dichromium pentoxide (Cr2O5) [I213] by r²SCAN+U -> enthalpy of formation -1.58 eV per atom
NaLiCl2 [Pna21] by r²SCAN -> enthalpy of formation -2.03 eV per atom